Simulation summary

Calculations on ZnF2* on Pt(111) with detailed balance with unit sticking on RPBE//rev-vdW-DF2 (remark: the same calculation in rev-vdW-DF2 missed its lab check on binding energies) yield a log₁₀ of the desorption rate coefficient in s⁻¹ at 200 °C of 10.8, a log₁₀ of the desorption rate coefficient in s⁻¹ at 300 °C of 11.4 and a log₁₀ of the desorption rate coefficient in s⁻¹ at 400 °C of 11.8.

With HSE06 ΔSCF on r2SCAN+rVV10 geometries, we obtain for a C atom (in C2H6Ga; bonded to 3 H and Ga; one of 2 alike) of the adsorbed product of the step O-H* + GaMe3 → O-GaMe2* + CH4 on hydroxylated rutile SnO2(110) with terminal OH groups at 4.7 per nm² and bridging OH groups at 4.7 per nm² (coverage 0.78 × 10¹⁴ cm⁻²) (remark: its lab check passed, but had no case like this; the product may have lower forms) a C 1s binding energy (referenced to the vacuum level of the adsorbate-free surface, calibrated to one measured line) of 288.66 eV.

Calculations on the removal of one surface atom as CF4(g) on initially bare 4H-SiC(11-20), after adsorbing 11.2 HF per nm² (1.07 nm² cell) with RPBE//r2SCAN+rVV10 (remark: not checked against measurements; a rebuilt layer, which a real surface needn't reach; an upper bound) yield an E_removal (easiest site found, any ligands from the surface) of 9.24 eV.

With ωB97M-V//ωB97X-D3(BJ), we obtain for gaseous WCl4(NMe3) (name: tetrachloro(trimethylamine)tungsten) (remark: not checked against measurements) an adiabatic electron affinity of 2.02 eV.

Calculations on titanium-doped Hf0.5Zr0.5O2, antipolar orthorhombic phase (Pbca), dopant concentration 12.5% of cation sites (-2% biaxial strain relative to the polar phase's (111) plane, lowest-energy orientation for this phase, one Hf14Zr14Ti4O64 SQS cell) with DFT-LDA (remark: not checked against measurements) yield a smallest of the three pseudocubic lattice parameters of 4.896 Å, a length of the middle pseudocubic axis of 4.948 Å and a longest pseudocubic lattice constant of 5.124 Å.

With r2SCAN+rVV10, we obtain for O2 on clean GaSb(110) (non-dissociative adsorption, θ = 0.63 nm⁻²) (remark: a bond of the surface opens) a substrate deformation energy E_def,sub of 2.20 eV, an adsorbate contribution to the deformation energy of 2.13 eV, an interaction energy (E_int) of the distorted fragments, adsorbate and surface of -5.78 eV, a dispersion component of the adsorption energy from the nonlocal correlation functional of -0.13 eV, a change in zero-point energy upon adsorption of 0.02 eV and a highest harmonic wavenumber of the adsorbate of 684 cm⁻¹.

With r2SCAN+rVV10, we obtain for the reaction O-H* + Ta(NtBu)(NMe2)3 → O-Ta(NtBu)(NMe2)2* + HNMe2 (first ligand exchange) on hydroxylated α-Al2O3 (0001) with a bridging OH density of 15.3 nm⁻² (A_cell = 1.37 nm²) (remark: charges from the smooth valence density) a Bader partial charge q of the H reaction center in the transition state of 0.59 e, a Bader partial charge q of the Ta reaction center in the transition state of 2.50 e and a Bader partial charge q of the N reaction center in the transition state of -1.24 e.

With r2SCAN meta-GGA, we obtain for an In atom (bonded to 6 O; 3.31 Å from the defect) at interstitial H (charge -1; as a hydroxyl; nearest metals Zn at 2.2 Å, In at 2.5 Å, Zn at 2.5 Å, Zn at 2.6 Å and Zn at 2.7 Å) in amorphous In-Zn oxide (In:Zn = 1:2) (remark: not checked against measurements; a learned potential made the glass; it may ionize in a larger cell; metals trap two of the electrons, and in HSE06 such forms are almost never as stable as charge +1; includes a lasting rearrangement of the glass; without the cell's charged background, about 0.2 eV higher per unit of positive charge; with the core hole its sign may differ) a ΔEB(In 1s, initial state) with respect to the pristine-film In average of 0.14 eV and an In 1s binding energy shift in the initial-state approximation, relative to the same atom without the defect of -0.06 eV.

With binary-encounter-Bethe (BEB) theory on G0W0 levels//ωB97X-D3(BJ), we obtain for gaseous AsH2Me (name: methylarsine) (remark: not checked against measurements) a total electron-impact ionization cross section at 70 eV of 8.25 Å², a total electron-impact ionization cross section at 100 eV of 7.72 Å², a total electron-impact ionization cross section at 200 eV of 5.78 Å², a total electron-impact ionization cross section at 500 eV of 3.24 Å² and a total electron-impact ionization cross section at 1000 eV of 1.92 Å².

With PBEsol on HSE06 geometries, we obtain for a Ti-on-Ga substitution (Ti_Ga) in GaAs (charge 0, spin 1/2, about D2d symmetry, nucleus: As with 4 Ga at 2.45 to 2.46 Å, 6.18 Å from the atom with the most spin, mean of 4 alike) (remark: a mean over unlike nuclei or directions; another electronic state than HSE06's) a CQ(⁷⁵As) of 0.51 MHz and a net spin within the atom's Voronoi cell of 0.001 electrons.

Calculations on an O atom (bonded to 2 In and 1 Ga; 2.88 Å from the defect) at an O vacancy holding one H (charge +1; as H on metal; the missing O was bonded to 3 In; nearest metals In at 2.0 Å, In at 2.1 Å, In at 2.3 Å, Zn at 2.8 Å and Ga at 3.3 Å) in a-In–Ga–Zn–O with cation ratio In:Ga:Zn = 3:1:1 with LAK on r2SCAN geometries (remark: such values missed their lab check; a learned potential made the glass; includes a lasting rearrangement of the glass) yield a ¹⁷O C_Q of 3.55 MHz.

With HSE06 hybrid DFT, we obtain for a complex of a Cd-on-Ga substitution and a Sc-on-Ga substitution (Cd_Ga–Sc_Ga) in GaN (charge 0, spin 1/2, about Cs symmetry, nucleus: N with 3 Ga at 1.95 Å and 1 Cd at 2.28 Å, with the most spin) a net p-electron spin within the atom's projector augmented-wave sphere of 0.393 electrons.

Calculations on a Br atom (bonded to 2 In of the surface) of reacted HBr (split into Br (on In) and H (on O)) on bare bixbyite In2O3(111) (coverage 0.56 per nm²) with r2SCAN ΔSCF on r2SCAN+rVV10 geometries (remark: its lab check passed, but had no case like this; other products may be lower) yield a Br 3d5/2 binding energy (referenced to the vacuum level of the adsorbate-free surface, calibrated to one measured line) of 74.03 eV.

With ωB97M-V/SMD//B3LYP-D4 with no outer waters, we obtain for the aqueous conversion of [Ge(C7H5O3)(OH)3(H2O)] (trigonal bipyramidal, singlet, ligand bound by 1 carboxyl O, protonated at phenolic O) to [Ge(C7H5O3)(OH)3] (tetrahedral, singlet, ligand bound by 1 carboxyl O, protonated at phenolic O) (balanced by liquid water; ligand, in any protonation state: salicylate) (remark: not checked against measurements) a standard Gibbs energy change (ΔG°, 25 °C) of -17.4 kJ mol⁻¹.

Calculations on a lone Hf adatom on stepped Au(111) at the B step (triangular microfacet) with GGA-PBEsol (remark: the same calculation in r2SCAN+rVV10 missed its lab check on barriers; it may sink or react before it hops) yield an Ea for hopping on the upper terrace of 0.108 eV.

With r2SCAN with HSE06 band edges, we obtain for an interstitial Ti atom (Ti_i) in cubic ordered In0.25Al0.75P (P-43m) (chemically ordered alloy, growth conditions giving the lowest formation energy, Δμ(Ti) = -1.89 eV with respect to elemental Ti) (remark: a lower state may be missing; not checked against measurements) a defect formation energy of the +2 charge state for EF at the valence band edge of 1.12 eV, a defect formation energy of the +1 charge state for EF at the valence band edge of 2.00 eV, a defect formation energy of the 0 charge state for EF at the valence band edge of 4.40 eV, a defect formation energy of the -1 charge state for EF at the valence band edge of 6.72 eV and a formation energy with the Fermi level at midgap of 3.21 eV.

Calculations on an H atom (neighbours In at 1.98 Å (which has 4 O), In at 2.01 Å (4 O), In at 2.12 Å (4 O); nearest O at 2.39 and 2.67 Å) at an O vacancy holding one H (charge -1; as H on metal; the missing O was bonded to 4 In; nearest metals In at 1.8 Å, In at 2.1 Å, In at 2.5 Å, In at 2.5 Å and Ga at 3.4 Å) in a-In–Ga–Zn–O with cation ratio In:Ga:Zn = 4:1:1 with HSE06 on r2SCAN geometries (remark: such values missed their lab check, which had only other elements; a learned potential made the glass; it may ionize in a larger cell; metals trap two of the electrons, and in HSE06 such forms are almost never as stable as charge +1) yield a ²H quadrupole coupling constant C_Q of -0.035 MHz and a quadrupole asymmetry parameter η of 0.43.

With HISS, we obtain for an interface-adjacent H interstitial at the coherent In0.5Ga0.5As/InP(001) heterointerface (3.4 Å into the InP from interface 1, bonded to 1 P at charge +1, bonded to 1 In at charge -1, Fermi level at the VBM of In0.5Ga0.5As, against H2 molecules) (remark: one site in one model; not checked against measurements) an E^f (q = 0) of 1.79 eV.

With RPBE//rev-vdW-DF2, we obtain for the SiCl4* → SiCl3* + Cl* step on Si-terminated Mo3Si(110) at a CO precoverage of 3.0 nm⁻² (slab cell with a surface area of 1.35 nm²) (remark: DFT didn't follow the whole path; the reactant is unbound in this method, so this means little) an Ea from the adsorbed reactant of 0.67 eV.

Calculations on an adlayer of SiH on Rh(100) (1.16 nm² cell) with rev-vdW-DF2 yield a work function at a coverage of 0.9 per nm² of 5.34 eV, a layer-averaged Bader charge of the adsorbates at a surface density of 0.9 nm⁻² of 0.68 e, a work function at a coverage of 5.2 per nm² of 5.10 eV, a layer-averaged Bader charge of the adsorbates at a surface density of 5.2 nm⁻² of 0.70 e, a work function at a coverage of 7.7 per nm² of 4.96 eV and a layer-averaged Bader charge of the adsorbates at a surface density of 7.7 nm⁻² of 0.74 e.

With HSE06 hybrid DFT, we obtain for a complex of a Ga-on-Mg substitution and a Ga-on-Mg substitution (Ga_Mg–Ga_Mg) in MgO (most stable geometry for each charge state) (remark: the pair may not be bound; not checked against measurements) a defect level E(+2/0) − Ev, hydrostatic strain with ΔV/V₀ = -1.5% of 5.374 eV, a defect level E(+2/0) − Ev, hydrostatic strain with ΔV/V₀ = +1.5% of 5.184 eV, a charge transition level ε(+2/0) relative to the VBM at -2% biaxial strain in the (001) plane, most favorable defect orientation of 5.413 eV, a charge transition level ε(+2/0) relative to the VBM at +2% biaxial strain in the (001) plane, most favorable defect orientation of 5.092 eV, a CTL (+2/0) from the valence band edge at -1% strain, [110] uniaxial loading, most favourable orientation of 5.277 eV and a CTL (+2/0) from the valence band edge at +1% strain, [110] uniaxial loading, most favourable orientation of 5.185 eV.

Calculations on the etch step (*As)(*AsH)(*F)InF2 → the surface without it + InF3(g) (InF3 leaving; once the site has reacted with 3 HF) on clean InAs(110) (1.57 nm² slab cell) with RPBE//r2SCAN+rVV10 (remark: not checked against measurements; it's only for a move to another site; the saddle may be that of another motion) yield an activation energy of 0.70 eV, an activation energy of the reverse reaction, measured from the adsorbed products of 0.94 eV and an overall energy barrier, desorption included (largest energy rise from any state to any later state) of 1.40 eV.

Calculations on the band of the Si-N stretch of NH2 bonded to Si (mixed with the motion of the slab's own bonds; 7 modes per cell) at the reacting site before the step N-H* + MoCl5 → N-MoCl4* + HCl on (0001) face of beta-Si3N4 carrying 6.0 NH2 sites and 6.0 NH sites per nm² (1.5 nm² per periodic cell) with r2SCAN+rVV10 (remark: such values missed their lab check in r2SCAN+rVV10) yield an ω_harm (intensity-weighted mean) of 835 cm⁻¹ and a harmonic frequency with H replaced by D of 791 cm⁻¹.

Calculations on one impact of a neutral 50 eV Kr atom on bare monoclinic HfO2(-111) (incident along the normal, aimed at a point 0.1 Å from the highest Hf atom, on a line that passes 1.69 Å from O at the top and 0.10 Å from Hf 0.9 Å below the top, slab at 0 K, depths below the host's highest atom, negative above it) with r2SCAN molecular dynamics (remark: one trajectory, not a mean) yield a kinetic energy of the target slab 40.2 fs into the simulation of 33.82 eV, a kinetic energy of the target slab 55.8 fs into the simulation of 31.25 eV, a kinetic energy of the target slab 70.2 fs into the simulation of 23.08 eV, a kinetic energy of the target slab 83.5 fs into the simulation of 19.81 eV, a kinetic energy of the target slab 125.4 fs into the simulation of 13.76 eV and a kinetic energy of the target slab 459.2 fs into the simulation of 10.79 eV.